Calculations on orthorhombic ordered In0.25Al0.75As (space group Amm2, No. 38) with GGA-PBEsol yield a longest center-to-vertex distance in the Al coordination polyhedron of 2.501 Å.
Calculations on trigonal ScGe2SbSe5 (space group P3m1, No. 156) with rev-vdW-DF2 yield a volume of 24.1 Å³ per atom.
With HSE06@PBE, we obtain for trigonal InAl4BN6 (space group P3m1, No. 156) a calculated min. direct gap of 2.284 eV.
With GGA-PBE, we obtain for cubic ordered Cd0.75Zn0.25Se (space group P-43m, No. 215) (remark: doubtful) an average high-frequency dielectric constant of 8.994 and a long-wavelength refractive index n_∞ averaged over polarisation directions of 2.999.
Calculations on HfWTi2O8 (space group Pmm2) with GGA-PBEsol yield a lattice parameter a of 3.961 Å, a lattice parameter b of 6.380 Å, a c-axis length of 8.220 Å, a crystal density of 4.686 g cm⁻³, a mean distance to the closest neighbouring atom of 1.884 Å and a minimum distance from Ti to its nearest neighbors of 1.784 Å.
With GGA-PBE, we obtain for MoSi2-type Hf2Cu (remark: without LO-TO splitting) a maximum zone-center phonon frequency (no LO-TO splitting) of 161 cm-1.
With GGA-PBEsol, we obtain for Pd2AgSn2 (space group P3m1) a calculated VBM–CBM gap of 0.00 eV.
With GGA-PBEsol, we obtain for hexagonal AuTlO2 (space group P63/mmc, No. 194) (remark: doubtful: it includes the strain energy of another functional's geometry) an E_form of -0.40 eV/atom.
Calculations on Al3P2As (space group Imm2) with GFN1-xTB (tight binding) yield an elastic Debye temperature θ_D of 423.8 K.
With GGA-PBE, we obtain for orthorhombic FeRhPdNi (space group Pmmm, No. 47) a net spin moment of 1.17 μB per atom.
With MACE-MPA-0 (machine-learned potential), we obtain for TiSi3O8 (space group P3m1) (+2.4% uniaxial strain along [1-100], other dimensions held) a strain energy per atom of 5.407 meV per atom and a uniaxial stress (+ tensile, − compressive) of 4.773 GPa.
Calculations on tetragonal Sr2TiNbO6 (space group I4/m, No. 87) with r2SCAN meta-GGA yield a lattice parameter a of 5.611 Å, a c-axis length of 7.975 Å, a crystal density of 5.449 g cm⁻³, a mean distance to the closest neighbouring atom of 2.125 Å, a minimum distance from Sr to its nearest neighbors of 2.689 Å and a longest center-to-vertex distance in the Sr coordination polyhedron of 2.942 Å.